HSE06@PBE gives the (010) surface of Au2O3 (Fdd2) (9.6 Å film) (remark: doubtful: the step to a band edge, which was taken from another method's bands, may not hold here) an electron affinity of 6.31 eV.
GGA-PBEsol gives a xenotime YPO₄(110) slab (#141) (9.7 Å thick) an electron affinity of 2.55 eV.
HSE06@PBE gives the (110) surface of HfSiO4 (I41/amd) (9.4 Å film) an electron affinity of 2.99 eV.
GGA-PBEsol gives a Si₃Ge₂Sn(112̄0) slab (#156) (H-passivated thin film, t = 6.0 Å) an electron affinity of 3.31 eV.
DFT-LDA gives an Al₂O₃(100) slab (#60) (7.1 Å thick) an electron affinity of 2.38 eV. Measurements on Al2O3 (phase not stated) find an electron affinity of 1.92 eV.
LAK predicts that the (0001) surface of alpha-quartz SiO2 (P3221) (10.9 Å film) has an electron affinity of 4.30 eV. In the lab, SiO2 (phase not stated) shows an electron affinity of 0.9 eV.
GGA-PBEsol gives a SnRbCsF₆(112̄0) slab (#156) (12.4 Å thick) an electron affinity of 2.99 eV.
PBE+D3(BJ) gives a sheet of ZnCl2 (P42/nmc) (1 layer) an electron affinity of 3.42 eV.
GGA-PBEsol predicts that an AlInCu₂O₄(101̄0) slab (#164) (8.0 Å thick) has an electron affinity of 4.44 eV.
GGA-PBEsol predicts that a neutral Ga vacancy (next to 1 Ga and 3 Se) in a sheet of Ga2SeS (36-atom cell) (remark: doubtful) has an electron affinity of 5.74 eV.
HSE06@PBE predicts that the (10-10) surface of wurtzite ZnO (P63mc) (11.2 Å film) has an electron affinity of 4.78 eV. In the lab, it shows an electron affinity of 4.6 eV (single crystal, (10-10) face, sputtered and annealed, extrapolated to time zero after annealing, ARUPS).
DFT-LDA gives an atomically thin sheet of MoWO₆ (#6) (1-layer slab) (remark: doubtful) an electron affinity of 7.29 eV.
r²SCAN predicts that an A-type Sc₂O₃(101̄1) slab (10.3 Å thick) has an electron affinity of 1.74 eV.
PBE+D3(BJ) predicts that a sheet of Sb2SeTe2 (R3m) (1 layer) (remark: doubtful) has an electron affinity of 4.55 eV.
DFT-LDA predicts that a wurtzite AlN(112̄0) slab (#186) (4.7 Å thick) has an electron affinity of 3.67 eV. In experiments on AlN (wurtzite, P63mc), the electron affinity is 1.9 eV (298 K).
AM05 gives the (110) surface of zinc-blende GaAs (F-43m) (4.0 Å film) an electron affinity of 3.41 eV. Experimentally, it has an electron affinity of 4.07 eV (single crystal, (110) face, photoelectric threshold minus gap).
PBE+D3(BJ) gives an atomically thin sheet of Ti₂ZrHf₂S₁₀ (#5) (1-layer slab) an electron affinity of 5.52 eV.
HSE gives a sheet of MnSb2F12 (P-1) (2 layers) an electron affinity of 5.45 eV.
HSEsol gives the (11-20) surface of CdZn3O4 (P3m1) (6.6 Å film) an electron affinity of 4.52 eV.
PBEsol+D3(BJ) gives an atomically thin sheet of GaSe (#187) (thickness of 2 layers) an electron affinity of 4.08 eV. In the lab, GaSe (phase not stated) shows an electron affinity of 3.35 eV.
optB88-vdW gives a sheet of Ge4H an electron affinity of 4.52 eV.
GGA-PBE gives a SnSe₂(110) slab (#122) (22.3 Å thick) an electron affinity of 5.04 eV. When SnSe2 (P-3m1) is measured, the electron affinity is 5.18 eV (n-type).
GGA-PBE gives an alpha-V₂O₅(010) slab (5.8 Å thick) an electron affinity of 5.00 eV. In the lab, V2O5 (Pmmn) shows an electron affinity of 6.46 eV.
DFT-LDA gives a sheet of rhombohedral CrCl3 (R-3) (1 layer) an electron affinity of 4.83 eV.